Task: estimate the hybrid DFT (HSE06) result for D022 tantalum trialuminide (+1% (001) biaxial strain).
Answer: density of states within about 0.2 eV of the Fermi energy 0.108 states/eV per atom, strain energy E_s 3.361 meV per atom and direction-averaged in-plane stress σ_ip (positive for tension) 3.354 GPa

Task: estimate the r²SCAN+rVV10+SOC result for hafnium diantimonide (HfSb₂) (P4/nmm, no. 129).
Answer: density of states within about 0.2 eV of the Fermi energy 0.338 states/eV per atom

Task: estimate the rVV10 result for Sn3Se2 (I4/mmm).
Answer: density of states within about 0.2 eV of the Fermi energy 0.335 states/eV per atom

Q: What does DFT (LDA) give for AuInAg₂ (P4mm, no. 99) (cell parameters taken from AuInSn₂)?
A: The density of states within about 0.2 eV of the Fermi energy is 0.371 states/eV per atom.

Task: estimate the rev-vdW-DF2 result for Mo₂RhCo (Pmmm, no. 47) ([001] axis strained by +3.6%, remaining dimensions unchanged).
Answer: density of states within about 0.2 eV of the Fermi energy 0.718 states/eV per atom and Fermi velocity averaged over the Fermi surface 4.155 10⁵ m/s

Q: What does DFT (LDA) give for Sc₂Zr₂Ag (I4/mmm, no. 139)?
A: The density of states within about 0.2 eV of the Fermi energy is 1.337 states/eV per atom.

Q: What does DFT (r2SCAN) give for InGa₃P₂Sb₂ (Pm, no. 6)?
A: The density of states within about 0.2 eV of the Fermi energy is 0.021 states/eV per atom.

Task: estimate the DFT (LDA) result for YTi₅Al₄ (P4/mmm, no. 123).
Answer: density of states within about 0.2 eV of the Fermi energy 1.051 states/eV per atom

Q: What does DFT (PBEsol) give for TiW₂C₂ (Immm, no. 71)?
A: The density of states within about 0.2 eV of the Fermi energy is 0.412 states/eV per atom.

Q: What does AM05 give for YV₂Ga₂ (I4/mmm, no. 139)?
A: The density of states within about 0.2 eV of the Fermi energy is 0.977 states/eV per atom.

Q: What does DFT (r2SCAN) give for MgTi₃N (Pm3̄m, no. 221)?
A: The density of states within about 0.2 eV of the Fermi energy is 0.607 states/eV per atom, the isotropic shear modulus μ (Hill approximation) is 82.96 GPa, the aggregate Young's modulus Y (VRH) is 209.9 GPa, the C11 is 251.0 GPa, the C12 is 97.84 GPa and the C44 is 87.51 GPa.

Task: estimate the DFT (r2SCAN) result for BaCaIr₂Ge₆ (Amm2, no. 38).
Answer: density of states within about 0.2 eV of the Fermi energy 0.365 states/eV per atom